First-principles data

formula  symmetry  theory  remark  result
aluminum germanide (Al₃Ge₂)  P4/mbm  PET-OMat-S (machine-learned potential)  doubtful: the cell is unstable against strain in DFT  elastic constant C11 69.62 GPa; elastic constant C12 78.02 GPa; elastic constant C13 59.04 GPa; elastic constant C33 86.34 GPa; elastic constant C44 16.20 GPa
cuprite-type Ag2O  Pn-3m  rev-vdW-DF2  -  elastic constant C11 80.59 GPa; elastic constant C12 78.60 GPa; elastic constant C44 -0.87 GPa